1. interstitial H in amorphous Ga-Zn oxide (Ga:Zn = 5:1), charge -1, as a hydroxyl whose O is bonded to Ga at 1.92 Å, Ga at 2.17 Å, with the next O 2.01 Å from H: r2SCAN (remark: a learned potential made the glass; this method's wavenumbers just missed their lab check) harmonic O-H stretching frequency 3559 cm^-1, O–H bond distance 0.974 Å, net atomic charge of H from Bader analysis 0.59 e
2. H_i defect in amorphous In-Ga-Zn oxide, cation ratio In:Ga:Zn = 2:1:2, defect charge -1, hydroxyl bridging Zn and In via its O, with bonds of 1.90 and 2.10 Å respectively, H to next O 1.46 Å: r2SCAN (remark: a learned potential made the glass; this method's wavenumbers just missed their lab check) harmonic O-H stretching frequency 2735 cm^-1, O–H bond distance 1.011 Å, net atomic charge of H from Bader analysis 0.63 e
3. H_i defect in amorphous In-Ga-Zn oxide, cation ratio In:Ga:Zn = 3:2:1, Q = -1, μ_3-hydroxo, r(M–O) = 2.02, 2.19, 2.34 Å for M = Ga, Zn, In, shortest r(H···O′) = 2.28 Å: r2SCAN (remark: a learned potential made the glass; this method's wavenumbers just missed their lab check) harmonic O-H stretching frequency 3618 cm^-1, O–H bond distance 0.973 Å, net atomic charge of H from Bader analysis 0.60 e
4. H interstitial in amorphous InGaZnO4 (cooling rate 270 K/ps), charge: -1, species: hydroxyl, metal neighbors of O: In 2.15 Å, Zn 2.27 Å, In 2.28 Å, H to next O: 2.14 Å: r2SCAN (remark: a learned potential made the glass; this method's wavenumbers just missed their lab check) harmonic O-H stretching frequency 3537 cm^-1, O–H bond distance 0.977 Å, net atomic charge of H from Bader analysis 0.60 e
5. interstitial H in amorphous In-Ga oxide (In:Ga = 1:2), charge +1, as a hydroxyl whose O is bonded to Ga at 2.00 Å, In at 2.19 Å, In at 2.40 Å, with the next O 1.77 Å from H: r2SCAN (remark: a learned potential made the glass; this method's wavenumbers just missed their lab check) harmonic O-H stretching frequency 3319 cm^-1, O–H bond distance 0.986 Å, net atomic charge of H from Bader analysis 0.61 e
6. H_i defect in amorphous In-Ga-Zn oxide, cation ratio In:Ga:Zn = 2:2:1, q = +1, O–H group with O–Ga = 1.96 Å, O–In = 2.37, 2.40 Å, H···O = 2.23 Å to the next O: r2SCAN (remark: a learned potential made the glass; this method's wavenumbers just missed their lab check) harmonic O-H stretching frequency 3583 cm^-1, O–H bond distance 0.976 Å, net atomic charge of H from Bader analysis 0.61 e
7. H_i defect in amorphous In-Ga-Zn oxide, cation ratio In:Ga:Zn = 3:1:1, -1 charge state, OH with O bonded to In×2 (2.12/2.28 Å), d(H···O) = 1.72 Å to the next O: r2SCAN (remark: a learned potential made the glass; this method's wavenumbers just missed their lab check) harmonic O-H stretching frequency 3318 cm^-1, O–H bond distance 0.984 Å, net atomic charge of H from Bader analysis 0.60 e
8. H_i defect in amorphous In-Ga-Zn oxide, cation ratio In:Ga:Zn = 1:1:4, charge state q = -1, hydroxyl with r(O–Zn) = 2.05, 2.10, 2.12 Å and r(H···O) = 2.08 Å to the next O: r2SCAN (remark: a learned potential made the glass; this method's wavenumbers just missed their lab check) harmonic O-H stretching frequency 3490 cm^-1, O–H bond distance 0.979 Å, net atomic charge of H from Bader analysis 0.61 e
9. H_i defect in amorphous In-Ga-Zn oxide, cation ratio In:Ga:Zn = 10:1:1, charge state q = -1, hydroxyl with r(O–In) = 2.19, 2.39, 2.42 Å and r(H···O) = 2.38 Å to the next O: r2SCAN (remark: a learned potential made the glass; this method's wavenumbers just missed their lab check) harmonic O-H stretching frequency 3556 cm^-1, O–H bond distance 0.972 Å, net atomic charge of H from Bader analysis 0.52 e
10. H interstitial defect in amorphous Ga2O3, +1 charge state, OH with O bonded to Ga×2 (1.87/2.22 Å), d(H···O) = 2.55 Å to the next O: r2SCAN (remark: a learned potential made the glass; this method's wavenumbers just missed their lab check) harmonic O-H stretching frequency 3711 cm^-1, O–H bond distance 0.969 Å, net atomic charge of H from Bader analysis 0.59 e
11. H_i defect in amorphous In-Ga-Zn oxide, cation ratio In:Ga:Zn = 2:3:1, +1 charge state, OH with O bonded to In×2 (2.20/2.22 Å), d(H···O) = 2.02 Å to the next O: r2SCAN (remark: a learned potential made the glass; this method's wavenumbers just missed their lab check) harmonic O-H stretching frequency 3609 cm^-1, O–H bond distance 0.974 Å, net atomic charge of H from Bader analysis 0.60 e
12. H interstitial in an amorphous Ga-Zn mixed oxide (Ga:Zn = 1:2 by moles of metal), -1 charge state, OH with O bonded to Ga×2 (1.89/2.05 Å), d(H···O) = 1.64 Å to the next O: r2SCAN (remark: a learned potential made the glass; this method's wavenumbers just missed their lab check) harmonic O-H stretching frequency 2913 cm^-1, O–H bond distance 1.008 Å, net atomic charge of H from Bader analysis 0.63 e
13. H interstitial in an amorphous In-Ga mixed oxide (In:Ga = 1:1 by moles of metal), +1 charge state, OH with O bonded to In×2 (2.18/2.19 Å), d(H···O) = 1.78 Å to the next O: r2SCAN (remark: a learned potential made the glass; this method's wavenumbers just missed their lab check) harmonic O-H stretching frequency 3425 cm^-1, O–H bond distance 0.981 Å, net atomic charge of H from Bader analysis 0.62 e
14. H_i defect in amorphous In-Ga-Zn oxide, cation ratio In:Ga:Zn = 1:2:1, q = +1, O–H group with O–Zn = 2.03 Å, O–In = 2.14, 2.44 Å, H···O = 2.09 Å to the next O: r2SCAN (remark: a learned potential made the glass; this method's wavenumbers just missed their lab check) harmonic O-H stretching frequency 3611 cm^-1, O–H bond distance 0.973 Å, net atomic charge of H from Bader analysis 0.59 e
15. H interstitial in an amorphous In-Zn mixed oxide (In:Zn = 1:3 by moles of metal), charge: -1, species: hydroxyl, metal neighbors of O: Zn 1.99 Å, In 2.35 Å, Zn 2.42 Å, H to next O: 2.61 Å: r2SCAN (remark: a learned potential made the glass; this method's wavenumbers just missed their lab check) harmonic O-H stretching frequency 3711 cm^-1, O–H bond distance 0.968 Å, net atomic charge of H from Bader analysis 0.55 e
16. interstitial H in amorphous In-Ga-Sn-Zn oxide (In:Ga:Sn:Zn = 2:1:1:2), -1 charge state, OH with O bonded to In×2 (2.19/2.24 Å) and Sn (2.50 Å), d(H···O) = 2.29 Å to the next O: r2SCAN (remark: a learned potential made the glass; this method's wavenumbers just missed their lab check) harmonic O-H stretching frequency 3682 cm^-1, O–H bond distance 0.969 Å, net atomic charge of H from Bader analysis 0.58 e
17. H_i defect in amorphous In-Ga-Zn oxide, cation ratio In:Ga:Zn = 1:3:6, Q = -1, μ_3-hydroxo, r(M–O) = 1.97, 2.09, 2.52 Å for M = Ga, Zn, In, shortest r(H···O′) = 1.67 Å: r2SCAN (remark: a learned potential made the glass; this method's wavenumbers just missed their lab check) harmonic O-H stretching frequency 3042 cm^-1, O–H bond distance 0.999 Å, net atomic charge of H from Bader analysis 0.61 e
18. H_i defect in amorphous In-Ga-Zn oxide, cation ratio In:Ga:Zn = 5:1:3, q = -1, O–H group with O–Zn = 2.04 Å, O–In = 2.17, 2.25 Å, H···O = 1.66 Å to the next O: r2SCAN (remark: a learned potential made the glass; this method's wavenumbers just missed their lab check) harmonic O-H stretching frequency 2898 cm^-1, O–H bond distance 1.006 Å, net atomic charge of H from Bader analysis 0.63 e
19. H interstitial in an amorphous Ga-Zn mixed oxide (Ga:Zn = 1:5 by moles of metal), charge state q = +1, hydroxyl with r(O–Zn) = 1.98, 2.02, 2.03 Å and r(H···O) = 1.66 Å to the next O: r2SCAN (remark: a learned potential made the glass; this method's wavenumbers just missed their lab check) harmonic O-H stretching frequency 2869 cm^-1, O–H bond distance 1.008 Å, net atomic charge of H from Bader analysis 0.62 e
20. H interstitial in an amorphous In-Zn mixed oxide (In:Zn = 1:1 by moles of metal), +1 charge state, OH with O bonded to Zn×2 (2.04/2.05 Å) and In (2.24 Å), d(H···O) = 2.49 Å to the next O: r2SCAN (remark: a learned potential made the glass; this method's wavenumbers just missed their lab check) harmonic O-H stretching frequency 3652 cm^-1, O–H bond distance 0.970 Å, net atomic charge of H from Bader analysis 0.58 e
21. interstitial H in amorphous In-Ga-Zn oxide (In:Ga:Zn = 1:4:1), charge -1, as a hydroxyl whose O is bonded to Ga at 1.92 Å, Ga at 2.02 Å, with the next O 2.34 Å from H: r2SCAN (remark: a learned potential made the glass; this method's wavenumbers just missed their lab check) harmonic O-H stretching frequency 3689 cm^-1, O–H bond distance 0.969 Å, net atomic charge of H from Bader analysis 0.58 e
22. H_i defect in amorphous In-Sn-Zn oxide, cation ratio In:Sn:Zn = 3:1:2, Q = +1, μ_3-hydroxo, r(M–O) = 2.10, 2.23, 2.28 Å for M = Zn, In, Sn, shortest r(H···O′) = 2.22 Å: r2SCAN (remark: a learned potential made the glass; this method's wavenumbers just missed their lab check) harmonic O-H stretching frequency 3538 cm^-1, O–H bond distance 0.978 Å, net atomic charge of H from Bader analysis 0.61 e
23. H interstitial in an amorphous In-Si mixed oxide (In:Si = 5:1 by moles of metal), charge state q = +1, hydroxyl with r(O–In) = 2.12, 2.26, 2.52 Å and r(H···O) = 1.88 Å to the next O: r2SCAN (remark: a learned potential made the glass; this method's wavenumbers just missed their lab check) harmonic O-H stretching frequency 3432 cm^-1, O–H bond distance 0.979 Å, net atomic charge of H from Bader analysis 0.59 e
24. interstitial H in amorphous In-Zn oxide (In:Zn = 2:1), charge -1, as a hydroxyl whose O is bonded to Zn at 2.06 Å, In at 2.19 Å, with the next O 1.73 Å from H: r2SCAN (remark: a learned potential made the glass; this method's wavenumbers just missed their lab check) harmonic O-H stretching frequency 3128 cm^-1, O–H bond distance 0.995 Å, net atomic charge of H from Bader analysis 0.61 e